First-principles data

[r2SCAN with semicore states] amorphous Ga-Zn oxide (Ga:Zn = 5:1), O atom (bonded to 3 Ga at 1.80 to 1.88 Å), defect-free, quenched sample 4 (remark: such values missed their lab check; a learned potential made the glass): ¹⁷O C_Q = 4.64 MHz
[HSE06 on r2SCAN geometries] amorphous oxide of In and Ga in the atomic ratio 2:1, O atom (bonded to 3 In and 1 Ga; to 2 In and 1 Ga without the defect; 2.87 Å from the defect) at an O vacancy holding one H (charge -1; as H on metal; the missing O was bonded to 2 In and 1 Ga; nearest metals In at 1.6 Å, Ga at 1.8 Å, In at 2.2 Å, In at 3.5 Å and In at 3.5 Å) (remark: such values missed their lab check; a learned potential made the glass; it may ionize in a larger cell; metals trap two of the electrons, and in HSE06 such forms are almost never as stable as charge +1): ¹⁷O C_Q = -4.55 MHz
[LAK on r2SCAN geometries] amorphous InGaZnO_x (In/Ga/Zn molar ratio 2/3/1), O atom (bonded to 2 In and 2 Ga; 3.11 Å from the defect) at an O vacancy (charge +2; the missing O was bonded to 2 In and 2 Zn; nearest metals In at 1.8 Å, Zn at 2.0 Å, Zn at 2.3 Å, In at 3.0 Å and Ga at 3.3 Å) (remark: such values missed their lab check; a learned potential made the glass): ¹⁷O C_Q = 2.25 MHz
[LAK on r2SCAN geometries] amorphous oxide of In and Zn in the atomic ratio 1:5, O atom (bonded to 1 In and 3 Zn; 3.49 Å from the defect) at interstitial H (charge -1; as a hydroxyl; nearest metals Zn at 2.4 Å, Zn at 2.4 Å, Zn at 2.7 Å, Zn at 2.7 Å and Zn at 3.0 Å) (remark: such values missed their lab check; a learned potential made the glass; it may ionize in a larger cell; metals trap two of the electrons, and in HSE06 such forms are almost never as stable as charge +1; includes a lasting rearrangement of the glass): ¹⁷O C_Q = -2.40 MHz
[r2SCAN] amorphous Ga-Zn oxide (Ga:Zn = 2:1), O atom (bonded to 1 Ga and 2 Zn; 2.84 Å from the defect) at interstitial H (charge -1; as H on metal; nearest metals Zn at 1.6 Å, Zn at 1.7 Å, Zn at 2.8 Å, Ga at 3.0 Å and Zn at 3.1 Å) (remark: such values missed their lab check; a learned potential made the glass; usually not the lowest form at this charge): ¹⁷O C_Q = 4.29 MHz, electric field gradient asymmetry parameter = 0.66
[r2SCAN] amorphous In-Ga oxide (In:Ga = 1:2), O atom (bonded to 1 In and 2 Ga; 3.27 Å from the defect) at an O vacancy holding two H (charge 0; as two H on metals; the missing O was bonded to 3 Ga; nearest metals Ga at 1.9 Å, Ga at 2.3 Å, Ga at 2.4 Å, Ga at 2.9 Å and Ga at 3.0 Å) (remark: such values missed their lab check; a learned potential made the glass): ¹⁷O C_Q = -5.03 MHz, electric field gradient asymmetry parameter = 0.66
[r2SCAN] amorphous InGaZnO_x (In/Ga/Zn molar ratio 1/1/2), O atom (bonded to 1 In, 1 Ga and 1 Zn; to 1 In, 1 Ga and 2 Zn without the defect; 1.73 Å from the defect) at an O vacancy (charge 0; the missing O was bonded to 1 In and 2 Zn; nearest metals Zn at 1.9 Å, Zn at 2.0 Å, Ga at 2.7 Å, In at 2.7 Å and Zn at 3.5 Å) (remark: such values missed their lab check; a learned potential made the glass; the sign means little, as η is near 1): ¹⁷O C_Q = -3.18 MHz, electric field gradient asymmetry parameter = 0.95
[LAK on r2SCAN geometries] amorphous InGaZnO_x (In/Ga/Zn molar ratio 1/3/2), O atom (bonded to 2 Ga and 1 Zn; 3.09 Å from the defect) at interstitial H (charge +1; as a hydroxyl; nearest metals Zn at 2.3 Å, In at 2.6 Å, Ga at 2.8 Å, Zn at 2.9 Å and Ga at 2.9 Å) (remark: such values missed their lab check; a learned potential made the glass; includes a lasting rearrangement of the glass; the sign means little, as η is near 1): ¹⁷O C_Q = -3.51 MHz
[HSE06 on r2SCAN geometries] amorphous InGaZnO_x (In/Ga/Zn molar ratio 5/1/6), O atom (bonded to 3 In and 1 Zn; 3.22 Å from the defect) at interstitial H (charge +1; as a hydroxyl; nearest metals Zn at 2.4 Å, In at 2.5 Å, In at 2.6 Å, In at 2.7 Å and In at 3.0 Å) (remark: such values missed their lab check; a learned potential made the glass; the structure isn't a minimum in HSE06; the sign means little, as η is near 1): ¹⁷O C_Q = 2.24 MHz
[LAK on r2SCAN geometries] amorphous InGaZnO_x (In/Ga/Zn molar ratio 3/1/1), O atom (bonded to 3 In and 1 Zn; 2.93 Å from the defect) at an O vacancy holding two H (charge 0; as two H on metals; the missing O was bonded to 2 In and 1 Ga; nearest metals In at 1.8 Å, Ga at 2.0 Å, In at 2.9 Å, Zn at 3.1 Å and In at 3.3 Å) (remark: such values missed their lab check; a learned potential made the glass; includes a lasting rearrangement of the glass): ¹⁷O C_Q = -3.53 MHz
[LAK on r2SCAN geometries] amorphous InGaZnO_x (In/Ga/Zn molar ratio 1/1/4), O atom (bonded to 1 In, 1 Ga and 2 Zn; 3.04 Å from the defect) at interstitial H (charge +1; as a hydroxyl; nearest metals Zn at 2.3 Å, Ga at 2.4 Å, Zn at 2.5 Å, Ga at 2.6 Å and Zn at 3.1 Å) (remark: such values missed their lab check; a learned potential made the glass; includes a lasting rearrangement of the glass): ¹⁷O C_Q = 1.84 MHz
[HSE06 on r2SCAN geometries] amorphous InGaZnO_x (In/Ga/Zn molar ratio 4/1/1), O atom (bonded to 4 In; to 3 In without the defect; 3.82 Å from the defect) at interstitial H (charge +1; as a hydroxyl; nearest metals Ga at 2.3 Å, Ga at 2.6 Å, In at 2.7 Å, Zn at 3.2 Å and In at 3.2 Å) (remark: such values missed their lab check; a learned potential made the glass): ¹⁷O C_Q = 2.98 MHz
[LAK on r2SCAN geometries] am-Ga₂O₃, O atom (bonded to 2 Ga; 2.99 Å from the defect) at an O vacancy holding one H (charge +1; as H on metal; the missing O was bonded to 3 Ga; nearest metals Ga at 1.9 Å, Ga at 2.2 Å, Ga at 2.2 Å, Ga at 3.2 Å and Ga at 3.4 Å) (remark: such values missed their lab check; a learned potential made the glass): ¹⁷O C_Q = -5.56 MHz
[HSE06 on r2SCAN geometries] amorphous Ga-Zn oxide (Ga:Zn = 1:1), O atom (bonded to 2 Ga and 1 Zn; 2.66 Å from the defect) at an O vacancy holding two H (charge +2; as one H on metal and a hydroxyl; the missing O was bonded to 2 Ga and 1 Zn; nearest metals Ga at 1.7 Å, Ga at 1.9 Å, Zn at 2.3 Å, Zn at 2.7 Å and Ga at 3.4 Å) (remark: such values missed their lab check; a learned potential made the glass): ¹⁷O C_Q = 4.69 MHz
[HSE06 on r2SCAN geometries] amorphous oxide of In and Ga in the atomic ratio 1:1, O atom (bonded to 4 In; 3.77 Å from the defect) at an O vacancy (charge +2; the missing O was bonded to 3 In and 1 Ga; nearest metals In at 2.1 Å, Ga at 2.2 Å, In at 2.3 Å, In at 2.6 Å and Ga at 3.4 Å) (remark: such values missed their lab check; a learned potential made the glass): ¹⁷O C_Q = 1.99 MHz
[r2SCAN with semicore states] amorphous oxide of In and Ga in the atomic ratio 3:1, O atom (bonded to 2 In and 1 Ga at 1.85 to 2.24 Å), undefected host, quenched structure no. 5 (remark: such values missed their lab check; a learned potential made the glass): ¹⁷O C_Q = 4.98 MHz
[r2SCAN] amorphous InGaZnO_x (In/Ga/Zn molar ratio 3/2/1), O atom (bonded to 3 In and 1 Ga; 3.88 Å from the defect) at interstitial H (charge +1; as a hydroxyl; nearest metals Zn at 2.3 Å, In at 2.4 Å, In at 2.6 Å, In at 2.7 Å and In at 3.5 Å) (remark: such values missed their lab check; a learned potential made the glass): ¹⁷O C_Q = 3.37 MHz, electric field gradient asymmetry parameter = 0.67
[HSE06 on r2SCAN geometries] amorphous InGaZnO_x (In/Ga/Zn molar ratio 1/2/1), O atom (bonded to 2 In and 2 Zn; 3.10 Å from the defect) at an O vacancy (charge 0; the missing O was bonded to 1 In, 1 Ga and 1 Zn; nearest metals In at 1.3 Å, Ga at 1.7 Å, Zn at 3.2 Å, In at 3.4 Å and Zn at 3.5 Å) (remark: such values missed their lab check; a learned potential made the glass; includes a lasting rearrangement of the glass): ¹⁷O C_Q = 1.95 MHz
[r2SCAN] amorphous oxide of In and Ga in the atomic ratio 1:5, O atom (bonded to 1 In and 2 Ga; to 3 Ga without the defect; 2.91 Å from the defect) at an O vacancy holding one H (charge -1; as H on metal; the missing O was bonded to 1 In and 2 Ga; nearest metals In at 1.9 Å, Ga at 2.0 Å, Ga at 2.8 Å, Ga at 3.5 Å and Ga at 3.6 Å) (remark: such values missed their lab check; a learned potential made the glass; it may ionize in a larger cell; metals trap two of the electrons, and in HSE06 such forms are almost never as stable as charge +1): ¹⁷O C_Q = 5.17 MHz, electric field gradient asymmetry parameter = 0.46
[LAK on r2SCAN geometries] amorphous InGaZnO_x (In/Ga/Zn molar ratio 1/3/6), O atom (bonded to 2 In and 1 Ga; 2.74 Å from the defect) at an O vacancy holding two H (charge 0; as two H on metals; the missing O was bonded to 2 Ga and 1 Zn; nearest metals Ga at 1.8 Å, Ga at 1.9 Å, Zn at 2.5 Å, Ga at 2.6 Å and Zn at 3.2 Å) (remark: such values missed their lab check; a learned potential made the glass): ¹⁷O C_Q = 3.68 MHz
[HSE06 on r2SCAN geometries] amorphous oxide of In and Zn in the atomic ratio 1:3, O atom (of a hydroxyl; neighbours Zn at 2.04 Å (which has 5 O), Zn at 2.10 Å (4 O), Zn at 2.15 Å (4 O), In at 2.63 Å (4 O); H at 0.988 Å; 0.99 Å from the defect) at interstitial H (charge -1; as a hydroxyl; nearest metals Zn at 2.3 Å, Zn at 2.4 Å, Zn at 2.5 Å, Zn at 2.5 Å and Zn at 2.5 Å) (remark: such values missed their lab check; a learned potential made the glass; it may ionize in a larger cell; metals trap two of the electrons, and in HSE06 such forms are almost never as stable as charge +1): ¹⁷O C_Q = -4.80 MHz, electric field gradient asymmetry parameter = 0.24
[r2SCAN] amorphous Ga-Zn oxide (Ga:Zn = 1:2), O atom (bonded to 1 Ga and 4 Zn; to 1 Ga and 3 Zn without the defect; 3.38 Å from the defect) at interstitial H (charge +1; as a hydroxyl; nearest metals Ga at 2.5 Å, Zn at 2.5 Å, Zn at 2.8 Å, Ga at 3.0 Å and Zn at 3.3 Å) (remark: such values missed their lab check; a learned potential made the glass; includes a lasting rearrangement of the glass): ¹⁷O C_Q = -1.32 MHz, electric field gradient asymmetry parameter = 0.87
[LAK on r2SCAN geometries] amorphous oxide of In and Zn in the atomic ratio 2:1, O atom (bonded to 3 In and 1 Zn; 2.66 Å from the defect) at an O vacancy (charge +2; the missing O was bonded to 1 In and 3 Zn; nearest metals Zn at 1.9 Å, Zn at 2.3 Å, Zn at 2.4 Å, In at 2.5 Å and In at 3.3 Å) (remark: such values missed their lab check; a learned potential made the glass): ¹⁷O C_Q = 1.51 MHz
[r2SCAN] amorphous In-Ga-Zn oxide (In:Ga:Zn = 2:1:2), O atom (bonded to 2 Ga and 2 Zn; 3.10 Å from the defect) at an O vacancy (charge 0; the missing O was bonded to 2 In and 1 Zn; nearest metals In at 1.7 Å, In at 1.9 Å, Zn at 2.0 Å, Zn at 2.9 Å and Ga at 3.6 Å) (remark: such values missed their lab check; a learned potential made the glass): ¹⁷O C_Q = -2.20 MHz, electric field gradient asymmetry parameter = 0.45